DFT results

We ran HSE06 hybrid DFT on tetragonal Mg2CdZn2S5 (I-4m2) and found that its computed band gap is 3.43 eV.
We ran r2SCANh on orthorhombic Hf2TiO6 (Pbcn) and found that its computed least direct gap is 4.82 eV, its computed band gap with spin-orbit coupling is 4.80 eV, its density is 8.13 g/cm³ and its energy above competing phases is 22 meV/atom.